Calculated properties

Compound  Space group  Case  Theory  Remark  Result
Ba<sub>3</sub>Th<sub>20</sub>P<sub>24</sub>  P-3m1  -  r2SCAN  -  net magnetization 0.0 μB/atom
Mn<sub>5</sub>O<sub>8</sub>  P4<sub>3</sub>32  -  r2SCAN+U  -  modulus of rigidity (G) 42 GPa; E-modulus 116 GPa
Sc<sub>4</sub>Bi<sub>3</sub>Te  Cmmm  -  r2SCAN+rVV10  -  net magnetization 0.0 μB/atom
Ti<sub>16</sub>Ge<sub>8</sub>O<sub>47</sub>Se  P1  -  HSE06  -  net magnetization 0.0 μB/atom
Cu<sub>2</sub>AuO<sub>3</sub>  P2/m  -  r2SCAN  -  density 8.52 g/cm³; E<sub>compound</sub> − E<sub>competing</sub> phases 102 meV atom⁻¹; E<sub>coh</sub> 3.77 eV per atom; total DOS at the Fermi energy 0.17 per eV per atom
hafnium oxide  C2/m  (001) slab  r2SCAN  -  valence band maximum below the vacuum level 6.8 eV
RbHf<sub>9</sub>N<sub>10</sub>  P6<sub>3</sub>/mmc  -  r2SCAN  -  net magnetization 0.0 μB/atom
ordered Cd<sub>0.5</sub>Zn<sub>0.5</sub>I<sub>2</sub>  P-3m1  -  r2SCAN+rVV10  -  heat of formation -0.6 eV per atom
Sr<sub>2</sub>Nb<sub>2</sub>SiO<sub>7</sub>  P2<sub>1</sub>  -  r2SCAN  -  net magnetization 0.0 μB/atom
Rh<sub>2</sub>Ir<sub>2</sub>Si<sub>3</sub>As  P2<sub>1</sub>/c  -  r2SCAN  metallic, and in good metals electrons carry most of the heat  Debye sound velocity 3.30 km/s; maximum sound velocity over all directions 6.32 km/s; speed of the slowest acoustic mode in its slowest direction 2.37 km/s; characteristic acoustic impedance of the polycrystalline material 60.0 MRayl; minimum lattice thermal conductivity at 300 K (Cahill model) 0.95 W/m·K
indium molybdate  R-3c  -  r2SCAN+rVV10  -  electron effective mass for density of states calculations 13.31 mₑ; valence-band DOS effective mass 6.82 mₑ; minimum energy separation to the next conduction band for states near the CBM 0.00 eV; minimum directional electron effective mass 7.61 mₑ; m*<sub>e</sub> along the heaviest axis 8.00 mₑ; energy separation between the CBM and the opposite-spin conduction band edge 0.00 eV
In2AlN3  Imm2  -  r2SCAN  -  heat of formation -0.6 eV per atom
Mg<sub>3</sub>Pd<sub>20</sub>Si<sub>6</sub>  I4/mmm  -  r2SCAN  -  volume per atom 15 A^3/atom
Mg<sub>2</sub>HgF<sub>6</sub>  P4<sub>2</sub>/mnm  -  r2SCAN  -  modulus of rigidity (G) 30 GPa; E-modulus 82 GPa
Rb<sub>3</sub>Y<sub>18</sub>Sn<sub>4</sub>Se<sub>17</sub>  Cm  -  r2SCAN  -  net magnetization 0.0 μB/atom
K<sub>2</sub>ZnZrS<sub>4</sub>  Cm  -  r2SCAN  -  bulk modulus B 45 GPa
Cu<sub>3</sub>TaTe<sub>2</sub>Se<sub>2</sub>  F-43m  -  r2SCAN+rVV10  -  net magnetization 0.0 μB/atom
Zr6Mo12O47Se  Cm  -  r2SCAN+rVV10  -  net magnetization 0.0 μB/atom
Ir<sub>5</sub>Si<sub>4</sub>  P2<sub>1</sub>/m  (201) slab  r2SCAN  -  electron work function 5.1 eV
Ba<sub>3</sub>Ta<sub>3</sub>O<sub>10</sub>  C2/m  -  r2SCAN  -  modulus of rigidity (G) 70 GPa; E-modulus 178 GPa
TiCuGe  I4/mmm  (112) slab, slab: large  r2SCAN  -  E<sub>ads</sub> of OH (r2SCAN) -0.89 eV
YCu<sub>2</sub>ScS<sub>4</sub>  P2/m  -  r2SCAN  -  net magnetization 0.0 μB/atom
Nb<sub>3</sub>Si<sub>2</sub>Se<sub>4</sub>S<sub>2</sub>F<sub>6</sub>  P3  -  optB86b-vdW  -  calculated E<sub>gap</sub> 0.0 eV
RbHf<sub>12</sub>B<sub>16</sub>Bi<sub>7</sub>  P3m1  -  r2SCAN+rVV10  -  modulus of rigidity (G) 37 GPa; E-modulus 91 GPa